formula, symmetry, method, E_f [eV atom⁻¹]
Rb2AuI (rubidium gold iodide), "P-6m2, hexagonal", PBE, -0.84